Calculated properties

Calculations on a ZrSSe (Se-Zr-S from the bottom) on ZrS2 bilayer with the ZrS2 layer on AbC and the ZrSSe layer on BcA sites (stacking listed bottom to top, anions in uppercase, layers strained to a common in-plane lattice constant) with HSE06 on r2SCAN+rVV10 geometries (remark: not checked against measurements) yield a valence band maximum relative to the vacuum above (at Γ) of -6.366 eV, a share of the valence band maximum on layer 1 from the bottom of 0.00 %, a share of the valence band maximum on layer 2 from the bottom of 100 %, a conduction band minimum relative to the vacuum above (at M) of -5.094 eV, a share of the conduction band minimum on layer 1 from the bottom of 47 % and a share of the conduction band minimum on layer 2 from the bottom of 53 %.
With rev-vdW-DF2, we obtain for the atomic P adsorbate on the W(100) slab (1.2 phosphorus atoms per square nanometre, energetically most favourable site) a height of P above the clean surface's top atoms of 1.10 Å, a distance from P to the nearest W of 2.51 Å and a Bader charge of P of -0.93 e.
Calculations on Cd(Si) in 4H-SiC (4H polytype, charge 0, spin 1, on the hexagonal site of Si, about Cs symmetry, nucleus: C with 4 Si at 1.88 to 1.89 Å, 2.89 Å from the atom with the most spin, mean of 2 alike) with DD-PBE0 on HSE06 geometries yield an isotropic ¹³C hyperfine coupling a of 4.86 MHz, an axial ¹³C hyperfine coupling b (A∥ = a + 2b) of 4.25 MHz and a net spin on the atom (in its Voronoi cell) of 0.073 electrons.
With LAK ΔSCF on r2SCAN geometries, we obtain for the O atom (of those within 4 Å) whose 1s level changes most at an O vacancy holding one H (charge +1) in amorphous phase of In-Ga-Zn-O with 1:3:6 cation stoichiometry (remark: not checked against measurements; a learned potential made the glass; without the cell's charged background, about 0.2 eV higher per unit of positive charge; some sites include a lasting rearrangement of the glass) a core-level O 1s binding-energy shift (relative to its element's mean in the defect-free film, mean over 24 sites) of 0.24 eV, a core-level O 1s binding-energy shift (relative to its element's mean in the defect-free film, lowest of 24 sites) of -0.55 eV, a core-level O 1s binding-energy shift (relative to its element's mean in the defect-free film, highest of 24 sites) of 0.96 eV, a core-level O 1s binding-energy shift (relative to its element's mean in the defect-free film, mean over the 4 sites where it's bonded to 2 Ga and 1 Zn) of 0.43 eV, a core-level O 1s binding-energy shift (relative to its element's mean in the defect-free film, mean over the 5 sites where it's bonded to 1 Ga and 2 Zn) of 0.02 eV and a core-level O 1s binding-energy shift (relative to its element's mean in the defect-free film, mean over the 8 sites where it's bonded to 1 Ga and 3 Zn) of 0.34 eV.
With r2SCAN+rVV10 on rescaled rev-vdW-DF2 geometries, we obtain for H penetration into Cu(100) (15.4 at./nm² of adsorbed H (9 per simulation cell), weakest-bound atom migrating from the shallower (≤ 2.15 Å) to the deeper (2.15–4.3 Å) subsurface region, most stable site in each, others as surface spectators) (remark: not checked against measurements; a host atom moved far off its site; metastable, as a structure with another adatom moved lies lower; the saddle leads to a state with another adatom moved) an overall barrier (without zero-point energy) of 0.59 eV.
With RPBE, we obtain for near-interface O vacancy in HfO2/Si(001) (1.1 Å into the amorphous HfO2 from interface 1, the upper (001) face of Si against HfO2, total charge 0, reaction: the O vacancy + H2 → 2 H on its cations) (remark: one path at one site in one model; the bonds that change differ from those named; the reactants have a lower arrangement; not checked against measurements) a reaction energy (final less initial state) of -0.41 eV.
With transition-state theory with Eckart tunneling on ωB97M-V//ωB97X-D3(BJ), we obtain for Al(CH3CH(CH3)O)(CH3)(NH2) + NH3 → Al(CH3CH(CH3)O)(NH2)2 + CH4 (gas phase) (remark: this method missed its lab check on rates) a log10 of the reaction probability per collision (100 °C, high-pressure limit) of -9.7, a log10 of the reaction probability per collision (200 °C, high-pressure limit) of -8.7, a log10 of the reaction probability per collision (300 °C, high-pressure limit) of -7.9 and a log10 of the reaction probability per collision (400 °C, high-pressure limit) of -7.3.
With r2SCAN on HSE06 geometries, we obtain for Sc(Y) in cubic Y2O3 (Ia-3) (charge +1, spin 1/2, on the Y site with 6 O at a mean 2.28 Å, about C1 symmetry, nucleus: O with 4 Y at 2.23 to 2.34 Å, 3.06 Å from the atom with the most spin) (remark: in a test radical the isotropic part was over 25% off the all-electron value) an isotropic ¹⁷O hyperfine coupling a of -3.43 MHz and an axial ¹⁷O hyperfine coupling b (A∥ = a + 2b) of -4.92 MHz.
Calculations on the Mg-O pair (Mg on Ru's site and interstitial O) in Ru (P63/mmc) (96-site supercell, 3.11 Å apart, sharing 2 host neighbours, O beside 4 Ru) with PBEsol on rescaled r2SCAN geometries (remark: not checked against measurements) yield a binding energy (positive if they attract) of 0.184 eV.
Calculations on the etch step (*Si)SiI3 + I2(g) → *SiI + SiI4(g) (I2 breaking the last Si-Si back bond; once the site has reacted with 2 HI) on Si(111) with a single hydrogen atom chemisorbed on each first-layer silicon atom (computational cell spanning 1.15 nm² in the surface plane) with RPBE//r2SCAN+rVV10 (remark: r2SCAN+rVV10 missed its lab check on barriers; a higher saddle may lie on the way; a lower path may exist; may include the relief of strain in an etched pit; other bonds change too; the etchant has already bound at the start; the saddle covers only part of the step; the saddle may be that of another motion) yield a reverse barrier (from the adsorbed products) of 3.07 eV.
With r2SCAN, we obtain for a Zn atom (bonded to 4 O; 3.87 Å from the defect) at an O vacancy with two H 4.3 Å away (charge 0; as two H on metals; the missing O was bonded to 4 In; the metals nearest to the vacant site are In at 2.2 Å, In at 2.7 Å, In at 2.7 Å, In at 2.9 Å and Zn at 3.0 Å) in amorphous In-Zn oxide (In:Zn = 1:2) (remark: not checked against measurements; a learned potential made the glass; includes a lasting rearrangement of the glass; with the core hole its sign may differ) an initial-state Zn 1s binding-energy shift (relative to its element's mean in the defect-free film) of -0.23 eV and an initial-state Zn 1s binding-energy shift (relative to the same atom without the defect) of -0.42 eV.
Calculations on the gas-phase dissociation InCl2(iPr-amd) → InCl2 + iPr-amd (iPr-amd: N,N'-diisopropylacetamidinato) with r2SCAN-D4//ωB97X-D3(BJ) (remark: not checked against measurements) yield a bond dissociation energy at 0 K of 3.42 eV.
Calculations on a Ga atom (bonded to 5 O; 3.63 Å from the defect) at an O vacancy with one H 2.1 Å away (charge -1; as H on metal; the missing O was bonded to 1 In, 1 Ga and 1 Zn; the metals nearest to the vacant site are Zn at 1.5 Å, Ga at 1.6 Å, In at 2.4 Å, Ga at 3.1 Å and Zn at 3.3 Å) in amorphous phase of In-Ga-Zn-O with 1:3:2 cation stoichiometry with r2SCAN (remark: not checked against measurements; a learned potential made the glass; the structure isn't a minimum in HSE06; metals trap two of the electrons, and in HSE06 such forms are almost never as stable as charge +1; without the cell's charged background, about 0.2 eV higher per unit of positive charge; with the core hole its sign may differ) yield an initial-state Ga 1s binding-energy shift (relative to its element's mean in the defect-free film) of 0.00 eV and an initial-state Ga 1s binding-energy shift (relative to the same atom without the defect) of 0.04 eV.
With optB88-vdW//rev-vdW-DF2, we obtain for the reaction Al(CH3CH(CH2)CH3)* + H* → Al* + CH3CH(CH3)CH3* on Al/Cu-terminated η2-CuAl(001) (axes b < c < a) (remark: this method puts whole depositions too far uphill) a reaction energy (each species adsorbed separately) of -0.17 eV.
With ωB97X-D3(BJ), we obtain for the Ti(CH3)Cl3···CH3OH precursor complex on the gas-phase protolysis pathway to Ti(CH3O)(CH3)Cl2 + HCl (in the singlet electronic state) an entropy at 298 K and 1 bar relative to the separated reactants of -150.8 J/(mol K) and a total Hirshfeld charge on the first reactant's atoms of -0.22 e.
With transition-state theory with Eckart tunneling on ωB97M-V//ωB97X-D3(BJ), we obtain for the gas-phase reaction between Ga(C2H5)3 and NH2 yielding Ga(CH3CH)(C2H5)2 and NH3 by abstraction (remark: overstated, as the saddle lies below the reactants) a log10 of the rate constant in cm³ molecule⁻¹ s⁻¹ (100 °C, high-pressure limit) of -12.4, a log10 of the rate constant in cm³ molecule⁻¹ s⁻¹ (200 °C, high-pressure limit) of -12.5, a log10 of the rate constant in cm³ molecule⁻¹ s⁻¹ (300 °C, high-pressure limit) of -12.6 and a log10 of the rate constant in cm³ molecule⁻¹ s⁻¹ (400 °C, high-pressure limit) of -12.6.
Calculations on a Zn atom (bonded to 4 O; 3.64 Å from the defect) at an O vacancy (charge +2; the missing O was bonded to 1 Ga and 2 Zn; nearest metals Zn at 2.0 Å, Zn at 2.7 Å, Ga at 2.7 Å, Zn at 2.8 Å and Zn at 3.0 Å) in amorphous oxide of Ga and Zn in the atomic ratio 1:5 with LAK on r2SCAN geometries (remark: such values missed their lab check; a learned potential made the glass; includes a lasting rearrangement of the glass; the sign means little, as η is near 1) yield a quadrupole coupling C_Q of ⁶⁷Zn of -11.8 MHz.
With PBEsol, we obtain for Cr hopping between interstitial positions in bromellite (BeO) (path: the lowest for long-range travel, charge 0) (remark: the supercell may bias an open shell's anisotropy; not checked against measurements) a slope of the migration barrier with tensile biaxial strain in the (001) plane of -222 meV/%, a slope of the migration barrier with tensile strain under uniaxial stress along [100] (minimum over orientations) of -142 meV/% and a slope of the migration barrier with tensile strain under uniaxial stress along [100] (maximum over orientations) of 35 meV/%.
With PBEsol + non-self-consistent spin-orbit coupling on rescaled r2SCAN geometries, we obtain for a free-standing 0.49 nm diameter [2-1-10] nanowire of Al3 Pt2 (P-3m1) (5 atoms per unit cell, composition Al3Pt2, T = 300 K, transport along the wire axis) (remark: not checked against measurements; partly reconstructed from the ideal cut) a ballistic conductance of 3.00 G₀, a ballistic conductance per cross-sectional area of 1.23 ×10¹⁵ S/m², a ratio to the bulk's ballistic conductance per area of 2.58 and a ratio to the bulk's conductivity (at the same constant relaxation time) of 2.75.
With transition-state theory with Eckart tunneling on r2SCAN-D4//ωB97X-D3(BJ), we obtain for the gas-phase reaction HfCpCl3 + cyclo[OSiH2OSiH2OSiH2OSiH2] → Hf(OSiH2OSiH2OSiH2OSiH2(cyclo[CHCHCHCHCH]))Cl3 (second reactant: a molecular model of a siloxane ring of four Si; surface modeled: silica) (remark: not checked against measurements; another of the model's groups binds in the highest saddle, which may lie too low) a log10 of the rate constant in cm³ molecule⁻¹ s⁻¹ (100 °C, high-pressure limit) of -39.2, a log10 of the rate constant in cm³ molecule⁻¹ s⁻¹ (200 °C, high-pressure limit) of -34.5, a log10 of the rate constant in cm³ molecule⁻¹ s⁻¹ (300 °C, high-pressure limit) of -31.4 and a log10 of the rate constant in cm³ molecule⁻¹ s⁻¹ (400 °C, high-pressure limit) of -29.1.
With r2SCAN+rVV10, we obtain for the reaction C2H5* → H* + C2H4(g) (β-hydride elimination; the group's β H atom goes to a surface Al atom that is two bonds from its site) at two neighbouring top atoms (Al-C2H5 and Al-H) on H-passivated AlN(0001), except at the reaction site (three out of four top-layer atoms carry H, 1.00 nm² simulation cell) a zero-point correction to the activation barrier of -0.10 eV and a zero-point correction to the reaction energy (to the separated products) of -0.17 eV.
Calculations on gaseous TeCl(NCO) (name: chloro(isocyanato)tellurium) with binary-encounter-Bethe (BEB) theory on G0W0 levels//ωB97X-D3(BJ) (remark: this method missed its lab check) yield a peak total electron-impact ionization cross section of 12.7 Å².
With ωB97X-D3(BJ), we obtain for gaseous WO(NH2)2F2 a dipole moment of 3.12 D.
Calculations on N1 Zr1 (Fm-3m) ([1-10] shear on (110) at fixed hydrostatic p = 8 GPa, other σij relaxed, σ and ε taken with respect to the unsheared state at p) with RPBE (remark: past the first instability in r2SCAN) yield a true shear stress (at 14% shear strain) of 26.1 GPa, a true shear stress (at 17.5% shear strain) of 27.5 GPa, a true shear stress (at 21% shear strain) of 27.7 GPa and a true shear stress (at 24.5% shear strain) of 26.7 GPa.